Calculated properties

DD-RSH-CAM run on zinc-blende GeSi, substitutional Sr impurity at the Si site (Sr_Si) finished: closest strontium–germanium distance, charge state -2 = 2.81 angstrom, off-center distance of the Sr dopant, charge state -2 = 1.21 angstrom